First-principles data

YRu3Si2 (space group P6/mmm), -3% biaxial strain in the (10-10) plane by DFT (PBEsol) -> mean atomic volume 15 Å³ per atom
ZnCdMgTe3 (space group P3m1) by DFT (PBEsol) -> mean atomic volume 32 Å³ per atom